DFT results

asymmetric 51.7° grain boundary (6 -8 5)/(2 0 -1) (Σ25) in fcc Ir by DFT-r2SCAN => excess volume divided by interface area, δV 0.37 Å, minimum Ir-Ir internuclear distance 2.46 Å
the asymmetric 56.4° tilt grain boundary about [111], (-5 9 -4)/(-18 7 11) in fcc Rh by DFT-r2SCAN (remark: may depend on the cell's size) => excess volume divided by interface area, δV 0.26 Å, minimum Rh-Rh internuclear distance 2.40 Å
antiphase boundary on (0 0 1) with displacement vector 1/2[1 -1 0] in L12 Al3Sc by DFT-r2SCAN => excess volume divided by interface area, δV 0.34 Å, minimum Al-Al internuclear distance 2.88 Å, minimum Al-Sc distance 2.87 Å, minimum Sc-Sc internuclear distance 4.07 Å
the asymmetric 61.9° grain boundary (1 -5 5)/(-7 -1 1) (Σ17) in bcc Nb by DFT-r2SCAN (remark: may depend on the cell's size) => excess volume divided by interface area, δV 0.14 Å, minimum Nb-Nb internuclear distance 2.51 Å
asymmetric 35.4° grain boundary (1 -4 1)/(-11 -4 5) (Σ27) in fcc Al by DFT-r2SCAN => excess volume divided by interface area, δV 0.52 Å, minimum Al-Al internuclear distance 2.55 Å
asymmetric 85° grain boundary (3 2 -5)/(-2 1 -13) in D023 Al3Zr by DFT-r2SCAN => excess volume divided by interface area, δV 0.17 Å, minimum Al-Al internuclear distance 2.52 Å, minimum Al-Zr distance 2.72 Å, minimum Zr-Zr internuclear distance 3.01 Å
asymmetric 61.9° grain boundary (1 -5 5)/(-7 -1 1) (Σ17) in A15 Mo3Al by DFT-r2SCAN (remark: may depend on the cell's size) => excess volume divided by interface area, δV 0.20 Å, minimum Al-Al internuclear distance 2.52 Å, minimum Al-Mo distance 2.49 Å, minimum Mo-Mo internuclear distance 2.39 Å
(2 1 0) antiphase boundary with Sc excess and displacement vector 1/2[1 -1 1] in CsCl-structured ScAl by DFT-r2SCAN (remark: without spin, though a magnetic state lies lower) => excess volume per area (against the perfect crystal with as many atoms) 0.37 Å, minimum Al-Al internuclear distance 2.72 Å, minimum Al-Sc distance 2.87 Å, minimum Sc-Sc internuclear distance 3.16 Å
the asymmetric 64° grain boundary (7 -5 10)/(3 -1 22) in C11b MoSi2 by DFT-r2SCAN => excess volume divided by interface area, δV 0.40 Å, minimum Si-Si internuclear distance 2.26 Å, minimum Si-Mo distance 2.36 Å, minimum Mo-Mo internuclear distance 3.01 Å
asymmetric (-1 0 -5)/(1 0 2) grain boundary of C54 TiSi2 with 22° misorientation, with a the shortest axis and c the longest by DFT-r2SCAN => excess volume divided by interface area, δV 0.18 Å, minimum Si-Si internuclear distance 2.29 Å, minimum Si-Ti distance 2.40 Å, minimum Ti-Ti internuclear distance 2.85 Å
asymmetric 48.6° grain boundary (2 -5 0)/(-14 -1 8) (Σ87) in fcc Cu by DFT-r2SCAN => excess volume divided by interface area, δV 0.28 Å, minimum Cu-Cu internuclear distance 2.28 Å
the asymmetric 75° grain boundary (1 -4 2)/(-1 0 6) in L10 TiAl by DFT-r2SCAN (remark: without spin, though a magnetic state lies lower) => excess volume divided by interface area, δV 0.33 Å, minimum Al-Al internuclear distance 2.52 Å, minimum Al-Ti distance 2.57 Å, minimum Ti-Ti internuclear distance 2.58 Å
the asymmetric 96° grain boundary (1 -13 4)/(-1 5 5) in C49 ZrSi2 by DFT-r2SCAN => excess volume divided by interface area, δV 0.11 Å, minimum Si-Si internuclear distance 2.28 Å, minimum Si-Zr distance 2.64 Å, minimum Zr-Zr internuclear distance 3.40 Å
the Os-rich antiphase boundary on (1 1 1) with displacement vector 1/2[1 -1 1] in CsCl-type OsAl by DFT-r2SCAN => excess volume per area (against the perfect crystal with as many atoms) 0.19 Å, minimum Al-Al internuclear distance 2.87 Å, minimum Al-Os distance 2.55 Å, minimum Os-Os internuclear distance 2.63 Å
asymmetric 48.2° grain boundary (5 -7 1)/(-1 -1 1) (Σ15) in L12 Zr3Al by DFT-r2SCAN => excess volume divided by interface area, δV 0.13 Å, minimum Al-Al internuclear distance 2.64 Å, minimum Al-Zr distance 2.78 Å, minimum Zr-Zr internuclear distance 2.77 Å
the asymmetric 47° grain boundary (1 -1 0)/(-1 -5 2) in θ-CuAl2 by DFT-r2SCAN => excess volume divided by interface area, δV -0.06 Å, minimum Al-Al internuclear distance 2.52 Å, minimum Al-Cu distance 2.37 Å, minimum Cu-Cu internuclear distance 2.39 Å
the asymmetric 45.0° grain boundary (4 -4 1)/(-1 -14 10) (Σ99) in CsCl-type RuAl by DFT-r2SCAN => excess volume divided by interface area, δV 0.37 Å, minimum Al-Al internuclear distance 2.52 Å, minimum Al-Ru distance 2.32 Å, minimum Ru-Ru internuclear distance 2.36 Å
asymmetric 48.9° grain boundary (1 -4 0)/(-10 -2 7) (Σ51) in CsCl-type RhAl by DFT-r2SCAN => excess volume divided by interface area, δV 0.54 Å, minimum Al-Al internuclear distance 2.59 Å, minimum Al-Rh distance 2.28 Å, minimum Rh-Rh internuclear distance 2.70 Å
asymmetric 48.9° grain boundary (1 -4 0)/(-10 -2 7) (Σ51) in fluorite AuAl2 by DFT-r2SCAN => excess volume divided by interface area, δV 0.21 Å, minimum Al-Al internuclear distance 2.57 Å, minimum Al-Au distance 2.44 Å, minimum Au-Au internuclear distance 2.72 Å
asymmetric 22.6° grain boundary (13 -11 3)/(7 13 -9) (Σ13) in fluorite CoSi2 by DFT-r2SCAN => excess volume divided by interface area, δV 0.08 Å, minimum Si-Si internuclear distance 2.36 Å, minimum Si-Co distance 2.14 Å, minimum Co-Co internuclear distance 2.57 Å
asymmetric 27.8° grain boundary (2 -8 7)/(-10 4 1) (Σ13) in L12 Ni3Si by DFT-r2SCAN (remark: may depend on the cell's size) => excess volume divided by interface area, δV 0.21 Å, minimum Si-Si internuclear distance 2.59 Å, minimum Si-Ni distance 2.18 Å, minimum Ni-Ni internuclear distance 2.29 Å
CsCl-type NiAl (2 3 1) planar fault (initial APB vector 1/2[1 -1 1], final vector ≈ [0.35 -0.38 0.46]) by DFT-r2SCAN (remark: it slid to another displacement vector as it relaxed) => excess volume divided by interface area, δV 0.20 Å, minimum Al-Al internuclear distance 2.66 Å, minimum Al-Ni distance 2.44 Å, minimum Ni-Ni internuclear distance 2.58 Å
the antiphase boundary on (1 1 1) with displacement vector 1/2[1 -1 0] in L12 Al3Lu by DFT-r2SCAN => excess volume divided by interface area, δV 0.22 Å, minimum Al-Al internuclear distance 2.82 Å, minimum Al-Lu distance 2.87 Å, minimum Lu-Lu internuclear distance 3.19 Å
the asymmetric 70° grain boundary (1 0 1)/(-5 -1 -2) in Os2Al3-type Ru2Al3 by DFT-r2SCAN => excess volume divided by interface area, δV 0.29 Å, minimum Al-Al internuclear distance 2.51 Å, minimum Al-Ru distance 2.36 Å, minimum Ru-Ru internuclear distance 2.58 Å
asymmetric 10.9° tilt grain boundary about [0001], (1 -2 1 0)/(1 -3 2 0) in hcp Ru by DFT-r2SCAN (remark: a lower structure may exist) => excess volume divided by interface area, δV 0.19 Å, minimum Ru-Ru internuclear distance 2.40 Å
asymmetric grain boundary in MnP-type NiSi with boundary planes (1 0 1) and (1 -1 0) and a misorientation angle of 80° by DFT-r2SCAN => excess volume divided by interface area, δV 0.14 Å, minimum Si-Si internuclear distance 2.34 Å, minimum Si-Ni distance 2.19 Å, minimum Ni-Ni internuclear distance 2.43 Å
asymmetric 51.7° grain boundary (6 -8 5)/(2 0 -1) (Σ25) in bcc Mo by DFT-r2SCAN => excess volume divided by interface area, δV 0.22 Å, minimum Mo-Mo internuclear distance 2.49 Å
asymmetric 50.1° grain boundary (2 -3 0)/(-2 8 -7) (Σ39) in fluorite NiSi2 by DFT-r2SCAN (remark: a lower structure may exist; may depend on the cell's size) => excess volume divided by interface area, δV 0.43 Å, minimum Si-Si internuclear distance 2.33 Å, minimum Si-Ni distance 2.17 Å, minimum Ni-Ni internuclear distance 2.41 Å
asymmetric 47° (-3 7 -6)/(-3 1 -6) interface in a bicrystal of C11b WSi2 by DFT-r2SCAN (remark: a lower structure may exist) => excess volume divided by interface area, δV 0.38 Å, minimum Si-Si internuclear distance 2.30 Å, minimum Si-W distance 2.42 Å, minimum W-W internuclear distance 3.01 Å